Formula; Symmetry; System; Functional; Configurational energy (Fm-3m ordering taken as zero) [meV atom⁻¹]
PbSnBa2O6; No. 123; ordering with P4/mmm symmetry, 33% of pairs unlike; MACE-MPA-0 (machine-learned potential); 4.305